Computed values

LDA run on BaSrAg2Te2F2 (P4mm, tetragonal), S-for-F substitution, sublattice concentration 1/8 finished: calculated widest band gap in the vicinity of the Fermi level = 1.235 eV, calculated energy of the lowest unoccupied state relative to the highest occupied state = 0.000 eV
M05 run on GaAl5N4P2 (P3m1, trigonal), neutral Al vacancy (site 1 of 5), 36-atom supercell (remark: doubtful: the moment doesn't fit the electron count, so bands are partly filled on this k-mesh) finished: calculated widest band gap in the vicinity of the Fermi level = 0.309 eV, calculated energy of the lowest unoccupied state relative to the highest occupied state = 0.000 eV, M_tot per cell = 1.667 μB, highest spin magnetic moment among all atomic sites = 0.309 μB
HISS+SOC run on Ta2O5 (ditantalum pentoxide) (Cmmm, orthorhombic), Bi-for-Ta substitution, with 8.33% bismuth finished: calculated widest band gap in the vicinity of the Fermi level = 4.372 eV, calculated energy of the lowest unoccupied state relative to the highest occupied state = 4.372 eV; vs lab value: undoped Ta2O5 (phase not stated): band gap = 4.2 eV (300 K)
DSH run on FrNa2SbS4 (I-42m), neutral Sb vacancy, 32-atom cell (remark: doubtful) finished: calculated widest band gap in the vicinity of the Fermi level = 1.466 eV
HSE06 run on InGaAl2P4 (I-42m), Ge substituting for Al, 1 in 16 finished: calculated widest band gap in the vicinity of the Fermi level = 2.071 eV, calculated energy of the lowest unoccupied state relative to the highest occupied state = 0.000 eV
HSEsol run on BaAgF5 (P-1, triclinic) finished: calculated widest band gap in the vicinity of the Fermi level = 4.590 eV, calculated energy of the lowest unoccupied state relative to the highest occupied state = 3.112 eV
RS-DDH run on NiC4N6 (P42/mnm), Ga substituting for C, 1 in 16 finished: calculated widest band gap in the vicinity of the Fermi level = 3.710 eV, calculated energy of the lowest unoccupied state relative to the highest occupied state = 3.710 eV, M_tot per cell = 7 μB, highest spin magnetic moment among all atomic sites = 1.746 μB
PBEsol run on Na3Ca3InP4 (P6_3mc, hexagonal), neutral Ca vacancy, 44-atom supercell finished: calculated widest band gap in the vicinity of the Fermi level = 0.951 eV, calculated energy of the lowest unoccupied state relative to the highest occupied state = 0.000 eV
HSE06 run on RbNaPtAs2 (Cmcm) finished: calculated widest band gap in the vicinity of the Fermi level = 1.247 eV, calculated energy of the lowest unoccupied state relative to the highest occupied state = 1.247 eV
HSE06 run on FrRbCu2Te2 (Cm) finished: calculated widest band gap in the vicinity of the Fermi level = 1.210 eV, calculated energy of the lowest unoccupied state relative to the highest occupied state = 1.210 eV
HSE06 run on chalcopyrite CGSe (I-42d, tetragonal), vanadium-for-Ga substitution, sublattice concentration 1/8 finished: calculated widest band gap in the vicinity of the Fermi level = 1.631 eV, calculated energy of the lowest unoccupied state relative to the highest occupied state = 1.631 eV, M_tot per cell = 2 μB, highest spin magnetic moment among all atomic sites = 1.983 μB; vs lab value: undoped CuGaSe2 (chalcopyrite, I-42d): band gap = 1.68 eV
HSE06+D3(BJ) run on VTe2H (R3m, rhombohedral) finished: calculated widest band gap in the vicinity of the Fermi level = 1.238 eV, calculated energy of the lowest unoccupied state relative to the highest occupied state = 1.238 eV
HSE06 run on Ga4As3Bi (P-43m) finished: calculated widest band gap in the vicinity of the Fermi level = 0.259 eV, calculated energy of the lowest unoccupied state relative to the highest occupied state = 0.259 eV
HSE06 run on K2SrZn2S4 (C2/m, monoclinic), O-for-S substitution (3-fold site), sublattice concentration 1/24 finished: calculated widest band gap in the vicinity of the Fermi level = 3.051 eV, calculated energy of the lowest unoccupied state relative to the highest occupied state = 3.051 eV
r²SCAN run on Cd5Hg3Se2Te6 (Pmm2, orthorhombic), Br-for-Te substitution (site 2 of 4), sublattice concentration 1/12 finished: calculated widest band gap in the vicinity of the Fermi level = 0.354 eV, calculated energy of the lowest unoccupied state relative to the highest occupied state = 0.000 eV
r²SCAN run on Pb4Sn4Se3Te5 (Cm), Tl substituting for Pb (site 2 of 3), 12.5% Tl finished: calculated widest band gap in the vicinity of the Fermi level = 0.212 eV, calculated energy of the lowest unoccupied state relative to the highest occupied state = 0.000 eV
HSEsol run on K2AuAsS4 (P2_1/m, monoclinic), neutral antisite S on the Au sublattice, 32-atom supercell (remark: doubtful) finished: calculated widest band gap in the vicinity of the Fermi level = 1.319 eV
r2SCAN+rVV10 run on RbLiCrO4 (P31c, trigonal), H-for-O substitution (5-fold site), sublattice concentration 1/24 (remark: doubtful: the run may have ended in a false, metastable or unconverged electronic or spin state) finished: calculated widest band gap in the vicinity of the Fermi level = 2.933 eV, calculated energy of the lowest unoccupied state relative to the highest occupied state = 0.000 eV
RS-DDH run on CaV2O6 (calcium metavanadate) (C2/m, monoclinic) finished: calculated widest band gap in the vicinity of the Fermi level = 5.253 eV, calculated energy of the lowest unoccupied state relative to the highest occupied state = 5.253 eV
PBE0 run on Cs2AuMnBr6 (I4/mmm, tetragonal) (remark: doubtful) finished: calculated widest band gap in the vicinity of the Fermi level = 1.379 eV
LDA run on 2H-molybdenum(IV) selenide finished: calculated widest band gap in the vicinity of the Fermi level = 0.796 eV, calculated energy of the lowest unoccupied state relative to the highest occupied state = 0.796 eV; vs lab value: band gap = 1.1 eV (2H, indirect)
r2SCANh run on In5GaAs3Sb3 (P3m1, trigonal) (remark: doubtful: the k-points may have missed a band edge, or a crossing of bands) finished: calculated widest band gap in the vicinity of the Fermi level = 0.240 eV, calculated energy of the lowest unoccupied state relative to the highest occupied state = 0.240 eV
ωB97X run on SrCaAgBi (F-43m, cubic), neutral antisite Bi on the Ca sublattice, 32-atom supercell (remark: doubtful: the k-mesh, or the interpolation on it, may be too coarse) finished: calculated widest band gap in the vicinity of the Fermi level = 3.447 eV, calculated energy of the lowest unoccupied state relative to the highest occupied state = 3.447 eV, M_tot per cell = 3 μB, highest spin magnetic moment among all atomic sites = 0.239 μB
r2SCAN+rVV10 run on Ba2LaTaO6 (R-3, rhombohedral), Na-for-Ta substitution, sublattice concentration 1/4 finished: calculated widest band gap in the vicinity of the Fermi level = 3.026 eV, calculated energy of the lowest unoccupied state relative to the highest occupied state = 0.000 eV